Calculated properties

Task: estimate the DD-PBE0 result for amorphous InGaZnO$_4$ with an O vacancy, quenched at a rate of 3 K/ps (mean over samples, Fermi level at the conduction band minimum, against ½O2) (remark: a learned potential made the glass; not checked against measurements).
Answer: site-minimum formation energy, charge +2 2.98 eV and site-minimum formation energy, charge 0 2.66 eV